Calculated properties

## rhombohedral Zr3S2Se4 (space group R3, rhombohedral)
MN12-L results
mean electron effective mass: 0.63 m_e

## MgBi2 (space group I4122)
r²SCAN results
mean electron effective mass: 0.07 m_e

## monoclinic K2SnSeTe (space group P2_1/m, monoclinic)
BEEF-vdW results
mean electron effective mass: 0.38 m_e

## CaLa2TiO6 (space group C2/m)
r²SCAN results
mean electron effective mass: 1.56 m_e

## Hf2TaNb5S12 (space group P1)
TPSS results
mean electron effective mass: 0.53 m_e

## orthorhombic MgHg2S3 (space group Imm2, orthorhombic)
r²SCAN results
mean electron effective mass: 0.13 m_e

## orthorhombic HgZn3SeTe3 (space group Amm2, orthorhombic)
r²SCAN results
mean electron effective mass: 0.10 m_e

## monoclinic K2PBr5 (space group C2, monoclinic)
r2SCAN+D3(BJ) results
remark: doubtful
mean electron effective mass: 0.85 m_e

## monoclinic AlGaSSe2 (space group Cc, monoclinic)
PBEsol+D3(BJ) results
mean electron effective mass: 0.27 m_e

## HfZr2O6 (space group Cm)
DFT-LDA results
mean electron effective mass: 1.13 m_e

## trigonal Al3PAs2 (space group P3m1, trigonal)
HSE results
mean electron effective mass: 0.37 m_e

## orthorhombic BaSrCa2Zn2Te6 (space group Amm2, orthorhombic)
r²SCAN results
mean electron effective mass: 0.37 m_e

## trigonal TeAsCl (space group P3m1, trigonal)
r²SCAN results
mean electron effective mass: 0.20 m_e

## NaInTe2 (space group I-42d)
TASK results
mean electron effective mass: 0.52 m_e

## monoclinic Y2In2Se3S3 (space group Cm, monoclinic)
DFT-LDA results
mean electron effective mass: 0.18 m_e

## tetragonal Al4SnSiTe2 (space group I-4, tetragonal)
r²SCAN results
remark: doubtful
mean electron effective mass: 0.36 m_e

## trigonal In2AlP2As (space group P3m1, trigonal)
TM results
mean electron effective mass: 0.10 m_e

## trigonal BaSbAsO6 (space group P312, trigonal)
TPSS results
mean electron effective mass: 0.46 m_e

## tetragonal Lu2NbVO8 (space group I-4, tetragonal)
GGA-PBEsol results
mean electron effective mass: 2.78 m_e

## tetragonal Li2AlH5 (space group P4/mmm, tetragonal)
GGA-PBEsol results
mean electron effective mass: 0.66 m_e

## monoclinic KNaTeBr2Cl4 (space group C2, monoclinic)
rMS-RPBEl results
remark: doubtful
mean electron effective mass: 1.95 m_e

## trigonal Ba3TiSn2O9 (space group P-3m1, trigonal)
r2SCAN-L results
mean electron effective mass: 0.42 m_e

## tetragonal MgAg2SiSe4 (space group I-4, tetragonal)
GGA-PBEsol results
mean electron effective mass: 0.13 m_e

## triclinic CsLiTeBr5Cl (space group P1, triclinic)
GGA-PBEsol results
mean electron effective mass: 1.61 m_e